Calculated properties

Task: estimate the PET-OMat-S (machine-learned potential) result for Zr substituting for W in WMoNi2 (space group P4/mmm) (1 in 8).
Answer: substitutional energy -0.76 eV

Task: estimate the PET-OMat-S (machine-learned potential) result for a substitutional Li impurity at the Si site (9-fold site) in Pt₂Si (space group No. 157) (1 out of 9).
Answer: substitutional energy 0.78 eV

Task: estimate the r²SCAN+SOC result for Zn substituting for Ge (site 1 of 2) in SrLaRu2Ge2 (space group P4mm) (1 in 8) (remark: doubtful: it includes the strain energy of another functional's geometry).
Answer: substitutional energy 1.43 eV

Task: estimate the PBEsol result for a substitutional Sb impurity at the Te site in Ba₂GeTe₂F₂ (space group No. 115) (1 out of 8).
Answer: substitutional energy 1.27 eV

Task: estimate the r2SCAN result for a substitutional Ta impurity at the Zr site (next to 2 C and 4 N) in Hf₃Zr₃CN₃ (space group No. 1) (1 out of 9).
Answer: substitutional energy 1.29 eV

Q: What does r2SCAN give for a substitutional O impurity at the N site (next to 6 Mo) in Ti₂Mo₆CN₃ (space group No. 5) (1 out of 9)?
A: The substitutional energy is -0.95 eV.

Q: What does HSE06 give for a substitutional Na impurity at the Ir site in L10 NbIr (1 out of 16)?
A: The substitutional energy is 3.58 eV.

Task: estimate the TM result for a substitutional Y impurity at the Zn site (site 2 of 2) in CdZnO₂ (space group No. 3) (1 out of 6) (remark: doubtful: it includes the strain energy of another functional's geometry).
Answer: substitutional energy -4.36 eV